Q: What does rev-vdW-DF2 give for an ordered monolayer of the alkene C10H20 (Si-H* + R-CH=CH2 → Si-CH2CH2R*, R = octyl) on H–Si(110) (one H on each surface Si) (2-molecule cell, 4.79 molecules/nm²) (remark: this kind of calculation missed its lab check; such changes were mostly too negative)?
A: The change in work function on coating (the step in the vacuum level, with no band bending) is -0.75 eV.

Q: What does B3LYP-D4/C-PCM give for the second transition state of the Si-N bond-breaking wet-etch reaction between aqueous HF and SiF3-NHSiF3 (SiN_x cluster model) (3 further explicit waters, etchant at 1 mol/L, associative path; at this point: Si-O forms)?
A: The Si-N distance (bond to the leaving group) is 1.752 Å, the magnitude of the imaginary frequency is 71 cm-1, the Si-O distance (forming bond) is 2.778 Å and the angle between the forming bond and the bond to the leaving group is 78 degrees.

Task: estimate the rev-vdW-DF2 result for solid Os(cod)(C6H4F2) (C6H4F2 has SMILES Fc1ccc(F)cc1) (molecular crystal, space group P212121, 4 formula units per primitive cell, hypothetical, built from the Ru analogue's crystal structure with Ru swapped out) (remark: this method missed its lab check on differences between like compounds; this functional's sublimation energies depend on the pseudopotentials).
Answer: static sublimation energy (no vibrations) 106.3 kJ/mol, sublimation enthalpy at 298 K (estimated as the static energy minus 2RT) 101.3 kJ/mol, energy to separate the crystal into unrelaxed molecules 107.6 kJ/mol and energy change of a free molecule on relaxing from its shape in the crystal -1.3 kJ/mol

Task: estimate the DFT (r2SCAN) result for NbN (space group Fm-3m, #225) (sheared along [001] on (110), cell otherwise free to relax) (remark: in r2SCAN the structure is unstable, or nearly so, even before it's strained).
Answer: distance between the Nb-N neighbours that the load stretches most (at 0% shear strain) 2.206 Å, distance between the Nb-N neighbours that the load stretches most (at 1.4% shear strain) 2.206 Å, distance between the Nb-N neighbours that the load stretches most (at 3.5% shear strain) 2.206 Å, distance between the Nb-N neighbours that the load stretches most (at 7% shear strain) 2.207 Å, distance between the Nb-N neighbours that the load stretches most (at 10.5% shear strain) 2.208 Å and distance between the Nb-N neighbours that the load stretches most (at 14% shear strain) 2.210 Å

Q: What does harmonic transition-state theory on optB88-vdW//rev-vdW-DF2 give for the reaction Hf(NH3)CpCl3* → Hf(NH2)CpCl3* + H* on Hf/N-terminated HfN(100) (remark: the same calculation in rev-vdW-DF2 missed its lab check on barriers; an adsorbate's ring lies on the surface, and has nearly left its metal; the barrier may be far too high, as the path may not begin at the reactant's lowest pose)?
A: The log10 of the forward rate constant in s⁻¹ (200 °C) is -8.1, the log10 of the forward rate constant in s⁻¹ (300 °C) is -4.5 and the log10 of the forward rate constant in s⁻¹ (400 °C) is -2.1.

Q: What does optB88-vdW//rev-vdW-DF2 give for the reaction 2 Ru(Me-amd)2(CO)2(g) + 3 SiH4(g) → Ru2Si3(s) + 4 CH3NCCH2(g) + 2 C2H4(g) + 4 CO(g) + 4 H2(g) + 4 NH3(g) (Me-amd: N,N'-dimethylacetamidinate) (remark: this method missed its lab check, putting depositions too far uphill)?
A: The electronic reaction energy is 6.79 eV, the reaction free energy with each gas at 1 bar (200 °C) is -2.88 eV, the reaction free energy with each gas at 1 bar (300 °C) is -4.74 eV and the reaction free energy with each gas at 1 bar (400 °C) is -6.61 eV.

Q: What does optB86b-vdW on r2SCAN geometries give for Ru in solid solution in TiSi (space group Pnma, #62) (chemical-potential range limited by precipitation of the pure elements or by vacancies forming spontaneously, without other compounds as competing phases) (remark: the same calculation in r2SCAN missed its lab check)?
A: The equilibrium activation energy of diffusion by Ti vacancies, from its most stable site (Ti-rich) is 7.48 eV and the equilibrium activation energy of diffusion by Ti vacancies, from its most stable site (Si-rich) is 4.44 eV.

Task: estimate the RPBE//rev-vdW-DF2 result for CH3CH(CH3)NC(CH3)NC(CH3)CH3* on Al-terminated NiAl(100) (remark: the same calculation in rev-vdW-DF2 missed its lab check on binding energies).
Answer: harmonic free energy of adsorption at 10 Pa (200 °C) -0.17 eV, harmonic free energy of adsorption at 10 Pa (300 °C) 0.16 eV and harmonic free energy of adsorption at 10 Pa (400 °C) 0.48 eV

Task: estimate the hybrid DFT (HSE06) result for a lithium–beryllium defect pair (Li_{Ga}–Be_{i}) in wurtzite GaN (charge +1, spin 1/2, about Cs symmetry, nucleus: Be with 3 N at 1.62 to 1.75 Å and 1 Li at 1.93 Å, part of the defect, 3.0 Å from the atom with the most spin).
Answer: principal ⁹Be hyperfine value (smallest in size) -0.37 MHz, principal ⁹Be hyperfine value (middle in size) 0.55 MHz and principal ⁹Be hyperfine value (largest in size) 0.63 MHz

Q: What does r2SCAN+rVV10//rev-vdW-DF2 give for the dissociation of adsorbed SiH(CH3)3 into adsorbed Si(CH3)3 and H on Mo(110) with 2.3 preadsorbed Cp ligands per nm² (A = 1.75 nm²) (remark: the same calculation in rev-vdW-DF2 missed its lab check on clean surfaces' barriers; an adsorbed state may be short-lived)?
A: The activation barrier from the adsorbed reactant is 0.02 eV.

Q: What does PBE0-D3(BJ)//ωB97X-D3(BJ) give for the gas-phase dissociative ionization e⁻ + Co(MeCp)(C4H6) → Co(MeCp) + 1,3-C4H6⁺ + 2 e⁻ (ligand: butadiene) (remark: not checked against measurements)?
A: The thermochemical threshold energy at 0 K is 11.13 eV.

Task: estimate the PBEsol (partly with r2SCAN force constants) + T-matrix and Boltzmann transport result for interstitial P in monoclinic HfO2 (space group P21/c) (charge +3, no free-carrier scattering, 1e20 defects/cm³, 300 K, relaxation-time approximation) (remark: the same calculation in r2SCAN missed its lab check on dopants that give free carriers; the defect's scattering is probably a little low; the host's anharmonic force constants fit less well than usual).
Answer: phonon frequency (below which 50% of the heat is carried) 1.9 THz and phonon mean free path (below which 50% of the heat is carried) 44 nm

Q: What does RPBE-D3(0) on r2SCAN+rVV10 geometries give for one NO molecule + free-standing holey graphene (six-atom ring vacancy, 6 rim atoms each decorated with a single H) (saddle-point configuration for penetration)?
A: The net spin moment is 1 μB.

Q: What does RPBE//r2SCAN+rVV10 give for the etch step CH3F(g) → CH3 (on 1 Sb) + F (on 1 Ga) (CH3F breaking its C-F bond) on bare GaSb(110) slab (in-plane cell area of 1.58 nm²) (remark: not checked against measurements)?
A: The adsorption energy before reaction (negative if bound) is 0.07 eV and the reaction energy (from the separated reactants to the product) is -0.83 eV.

Task: estimate the DFT (r2SCAN) result for a Zn atom (bonded to 4 O and 1 H; to 4 O without the defect; 1.71 Å from the defect) at an O vacancy with one H 2.9 Å away (charge -1; as H on metal; the missing O was bonded to 4 Zn; the metals nearest to the vacant site are Zn at 1.1 Å, Zn at 1.6 Å, Zn at 2.2 Å, Zn at 3.2 Å and Zn at 3.3 Å) in amorphous In-Ga-Zn oxide (In:Ga:Zn = 1:1:4) (remark: such values missed their lab check; a learned potential made the glass; metals trap two of the electrons, and in HSE06 such forms are almost never as stable as charge +1; includes a lasting rearrangement of the glass).
Answer: quadrupole coupling C_Q of ⁶⁷Zn 16.7 MHz and field-gradient asymmetry η 0.82

Task: estimate the r2SCAN+rVV10 result for the reaction Sr-O + H2 → Sr-H + H-O of one molecule with one Sr-O bond in vitreous SrTiO3 (for cleavage of one typical Sr–O bond of length 2.36 Å, Sr center bound to 8 O, departing O bound to 1 Ti and 3 Sr, angles at O of 102°, 110° and 118° to the bond) (remark: this method missed its lab check on reaction energies; a learned potential made the glass; other bonds change too; the search is unsure in glasses with a metal; reducing the cations instead may be far more favourable; the attacked bond doesn't fully break).
Answer: free energy of reaction (each gas at 1 bar, 25 °C) 1.90 eV, free energy of reaction (each gas at 1 bar, 400 °C) 2.39 eV and free energy of reaction (each gas at 1 bar, 900 °C) 3.04 eV

Task: estimate the PBE0-D3(BJ)//ωB97X-D3(BJ) result for the product-side complex on the gas-phase ligand-exchange pathway from In(CH3)Cl2 + Al(CH3)3 to In(CH3)2Cl + Al(CH3)2Cl (in the singlet electronic state) (remark: not checked against measurements).
Answer: enthalpy at 298 K relative to the separated reactants -176.9 kJ/mol

Task: estimate the transition-state theory on r2SCAN+rVV10 result for the reaction Al-O + NH3 → Al-NH2 + H-O of one molecule with one Al-O bond in vitreous Al3O3N (one typical 1.86 Å Al–O bond, bonded neighbours: 5 O and 1 N for the target Al, 3 Al for the outgoing O, whose back-bonds lie at 129° and 140° to the bond) (remark: not checked against measurements; a learned potential made the glass; other bonds change too; may be several orders of magnitude too high; the search is unsure in glasses with a metal; rough, as the saddle's unstable mode wasn't resolved; includes a lasting rearrangement of the glass; no tunnelling or back reaction).
Answer: log10 of the rate per bond in s⁻¹ (in equilibrium with the gas at 1 bar, 25 °C) -55.8

Q: What does r2SCAN ΔSCF on HSE06 geometries give for an N atom (bonded to 1 H at 1.00 Å and 2 Si at 1.67 to 1.73 Å; bonded to the added H; 3.9 Å into the amorphous Si3N4 from the interface at the N face (000-1) of Al0.25Ga0.75N) at interstitial H (charge +1; 4.7 Å into the amorphous Si3N4 from the interface at the N face (000-1) of Al0.25Ga0.75N) in a stack of Al0.25Ga0.75N with Si3N4 films on its polar faces (remark: atoms' shifts narrowly missed their lab check; one small model of the interface)?
A: The core-level N 1s binding-energy shift (relative to the same atom without the defect) is 0.79 eV.

Q: What does scalar-relativistic ωB97M-V give for an isolated neutral Lu–Hg atom pair (lowest electronic state found, unrestricted calculation) (remark: unlike r2SCAN's)?
A: The net number of unpaired spins (1 Å apart) is 1.

Q: What does r2SCAN+rVV10//rev-vdW-DF2 give for N2O(ads) on CH3-precovered Ru(0001) with a CH3 areal density of 5.9 × 10^14 cm⁻² (A = 1.02 nm²) (remark: the same calculation in rev-vdW-DF2 missed its lab check on clean surfaces; an adsorbed state may be short-lived)?
A: The change in adsorption energy from the clean surface (positive if weaker) is 0.28 eV.

Task: estimate the r2SCAN on r2SCAN+rVV10 geometries result for an O atom (bonded to Mo, and to Ti of the surface) of intact adsorbed MoOCl4 on clean (100) surface of TiN (adsorbate coverage of 0.86 per nm²) (remark: partly dissociated, with a bond stretched by over 18%; may be in another magnetic state).
Answer: Bader charge of O (ground state) -1.00 e

Task: estimate the TASK on r2SCAN geometries result for Si3Ge:Bi (P-4m2, [Bi] = 3.8×10²⁰ cm⁻³, 1.04% of Si sites) (ordered alloy host, neutral dopants in a periodic supercell, site with 2 Si and 2 Ge neighbors, lattice fixed at undoped r2SCAN values, C2v site, without spin-orbit coupling) (remark: not checked against measurements; another form is close in energy, and other methods may prefer it).
Answer: band velocity relative to the undoped band's (corrected for the array's band folding, at the Fermi surface) 0.96, spectral weight kept by the unfolded band (at the Fermi surface) 92 %, share of the band on Bi (at the Fermi surface) 3.3 % and share of the band on the replaced atom before doping (at the Fermi surface) 0.7 %

Task: estimate the HSE06 on r2SCAN geometries result for a Zn atom (bonded to 3 O; to 4 O without the defect; 1.79 Å from the defect) at an O vacancy (charge 0; the missing O was bonded to 2 In and 2 Zn; nearest metals Zn at 1.6 Å, Zn at 1.8 Å, In at 1.8 Å, In at 2.5 Å and Zn at 3.7 Å) in amorphous In-Ga-Zn oxide (In:Ga:Zn = 3:1:1) (remark: such values missed their lab check; a learned potential made the glass).
Answer: quadrupole coupling C_Q of ⁶⁷Zn 19.4 MHz